Computed values

Al1 B1 O4 Pb1 [Pnma, No. 62] | BLYP | formation energy: -2.44 eV/atom
2-MnP4 | revPBE | formation energy: -0.34 eV/atom